{"formula": "AlMe2(OiPr) adsorbed on bare TiN(100)", "case": "coverage 0.86 per nm², intact", "xc": "rev-vdW-DF2", "remark": "the same calculation in r2SCAN+rVV10 missed its lab check; counts from the monomer, though the vapour can be largely dimers", "binding energy to the surface (negative if bound) [eV]": -2.45}
{"formula": "amorphous In-Zn-O with In:Zn = 1:1", "case": "O atom (of a hydroxyl; neighbours Zn at 1.97 Å (which has 4 O), Zn at 2.06 Å (4 O), Zn at 2.46 Å (5 O); H at 1.024 Å; 1.02 Å from the defect) at interstitial H (charge +1; as a hydroxyl; nearest metals Zn at 2.2 Å, Zn at 2.3 Å, In at 2.4 Å, Zn at 2.8 Å and In at 2.9 Å)", "xc": "r2SCAN ΔSCF", "remark": "a learned potential made the glass; without the cell's charged background, about 0.2 eV higher per unit of positive charge", "ΔEB(O 1s) with respect to the pristine-film O average [eV]": 0.65}
{"formula": "HCl on a-Al2O3 with 7.2 F per nm²", "case": "coverage 0.90 per nm², intact", "xc": "RPBE-D3//r2SCAN+rVV10", "remark": "not checked against measurements; one small patch, and a learned potential made the glass; the surface is metastable, as it has a lower form; a bond of the surface opens", "binding energy to the surface (negative if bound) [eV]": -0.59}
{"formula": "bare Ru(0001)", "case": "tetrakis(tert-butoxo)hafnium adsorbed on a full inhibitor layer of bis(dimethylamino)dimethylsilane (bound by SiMe2(NMe2)2 → SiC6H17N2* + ½ H2; 1.9 per nm²), less one molecule per cell,, 1.57 nm² cell", "xc": "optB88-vdW//r2SCAN+rVV10", "remark": "not checked against measurements", "adsorption energy of the intact molecule, negative when bound [eV]": -1.70}
{"formula": "gas-phase dissociative ionization e⁻ + BMe2(StBu) → BMe2 + StBu⁺ (rearranged) + 2 e⁻", "xc": "ωB97M-V//ωB97X-D3(BJ)", "remark": "not checked against measurements", "thermodynamic threshold (T = 0 K) [eV]": 10.85}
{"formula": "hydroxylated m-HfO2(-111) with terminal and bridging OH coverages of 2.3 and 2.3 nm⁻²", "case": "surface O atom (bonded to 3 Hf, and to Hf of the adsorbate; 1.3 Å below the adsorbate-free surface's top heavy atom) beside the adsorbed product of the step O-H* + HfCp(NMe2)3 → O-Hf(NMe2)3* + CpH, coverage 0.76 per nm²", "xc": "r2SCAN ΔSCF on r2SCAN+rVV10 geometries", "remark": "its lab check passed, but had no case like this; the product may have lower forms", "EB(O 1s) (adsorbate-free surface E_vac = 0, calibrated to one experimental line) [eV]": 535.13, "binding energy offset of the oxygen 1s photoemission peak from the substrate's own peak [eV]": -0.08, "initial-state part of BE(O 1s) − BE(substrate O 1s) [eV]": -0.08, "core-hole screening contribution to the O 1s BE shift relative to the substrate signal [eV]": 0.00}
{"formula": "AlN (wurtzite), Mg content 16.7% and Ta content 8.33% of cation sites", "case": "(0001) film at +3% biaxial strain, one quasi-random Al36Mg8Ta4N48 cell", "xc": "r2SCAN+rVV10", "average Bader charge of Al [e]": 2.49, "average Bader charge of Mg [e]": 1.70, "average Bader charge of Ta [e]": 2.52, "average Bader charge of N [e]": -2.36}
{"formula": "InGaZnO4 in a low-density amorphous state at 5.24 g/cm³", "case": "O atom (bonded to 2 Ga and 1 Zn; 2.71 Å from the defect) at an O vacancy holding two H (charge +2; as one H on metal and a hydroxyl; the missing O was bonded to 2 Ga and 1 Zn; nearest metals Ga at 1.7 Å, Ga at 1.9 Å, In at 4.0 Å, Ga at 4.0 Å and Zn at 4.2 Å)", "xc": "DFT-r2SCAN", "remark": "not checked against measurements; a learned potential made the glass; without the cell's charged background, about 0.2 eV higher per unit of positive charge; with the core hole its sign may differ", "O 1s BE shift (initial state only) vs. mean O BE of the defect-free film [eV]": 0.26, "initial-state contribution to the O 1s binding energy shift, referenced to the same atom with no defect present [eV]": 0.15}
{"formula": "the gas-phase dissociation AsF2Br⁻ → AsFBr⁻ + F", "xc": "ωB97M-V//ωB97X-D3(BJ)", "remark": "not checked against measurements; a ground state's spin is unsure", "energy of dissociation at 0 K [eV]": 4.54}
{"formula": "the gas-phase dissociation HfCp2H → HfCp2 + H", "xc": "ωB97M-V//ωB97X-D3(BJ)", "remark": "not checked against measurements; a ground state's spin is unsure", "bond dissociation energy (BDE) at 0 K [eV]": 3.45}
{"formula": "α-Ge", "case": "oxygen at a substitutional site, at the measured lattice, charge 0, C2v symmetry", "xc": "DFT-PBEsol", "O–Ge separation averaged over 2 neighbours of the defect's oxygen atom (64-site supercell, single-k-point sampling) [Å]": 1.886}
{"formula": "isolated system of one neutral carbon atom and one neutral mercury atom", "case": "lowest electronic state found, relative to the separate atoms", "xc": "scalar-relativistic Hartree-Fock", "remark": "not checked against measurements", "energy relative to the separated atoms at R = 0.5 Å [eV]": 773.7, "energy relative to the separated atoms at R = 0.6 Å [eV]": 436.3, "energy relative to the separated atoms at R = 0.7 Å [eV]": 250.4, "energy relative to the separated atoms at R = 0.8 Å [eV]": 147.8, "energy relative to the separated atoms at R = 0.9 Å [eV]": 90.06, "energy relative to the separated atoms at R = 1 Å [eV]": 56.50}
{"formula": "Hf-substituted wurtzite ZnO (cation-site fraction 4.17%) with compensating cation vacancies (cation-site fraction 4.17%)", "case": "stress-free, one quasi-random Zn44Hf2O48 cell", "xc": "DFT-PBEsol", "remark": "not checked against measurements; the gap is narrow, which makes responses unsure", "low-frequency dielectric constant for E ⊥ c, clamped cell": 10.10, "static dielectric constant along c at fixed strain": 11.95}
{"formula": "2H-WSe2", "sg": "P63/mmc, No. 194", "case": "sodium incorporated on the tungsten sublattice", "xc": "DD-RSH-CAM", "zero-phonon line for hole capture in charge state -2 [eV]": 0.92, "Franck-Condon shift dFC for capture of a hole by a center of charge -2 [eV]": 0.07, "luminescence band maximum for radiative capture of a hole by the defect with charge -2 [eV]": 0.85, "emission linewidth at 300 K for hole capture by the -2 charge state [eV]": 0.14}
{"formula": "MoI2 on Mo(111)", "xc": "rev-vdW-DF2", "shortest bond between an Mo atom of the adsorbate and an Mo atom of the surface [Å]": 2.42, "minimum bond length from adsorbed-species iodine to surface molybdenum [Å]": 2.88, "largest Mo-I bond length inside the adsorbate [Å]": 2.95}
{"formula": "the first transition state in the aqueous cleavage of the Si-O bond of Si(OSiH3)F2-OSiH3 (a cluster model of SiO2) by two HF", "case": "3 further explicit waters, etchant at 1 mol/L, its parts already together, associative path; at this point: Si-F forms", "xc": "ωB97M-V/SMD//B3LYP-D4", "bond order (Wiberg) of the Si–O linkage to the departing fragment": 0.75, "IAO-derived charge of the silicon center [e]": 2.02, "IAO partial charge of the leaving oxygen atom [e]": -1.01, "Wiberg bond order of the Si–F bond being formed": 0.19}